DFT results

1. V_O–H complex near the m-HfO2(001)/a-SiO2 interface, within monoclinic HfO2, 1.5 Å away from interface no. 1: hybrid DFT (HSE06) (remark: one site in one model; a metastable level; the passivant doesn't stay bonded at the defect; the defect moves or rebonds away from this site; its depth differs with its charge; this method missed its lab check) +3/+2 transition energy with respect to the valence-band top of monoclinic HfO2 3.92 eV, +2/+1 transition energy with respect to the valence-band top of monoclinic HfO2 2.34 eV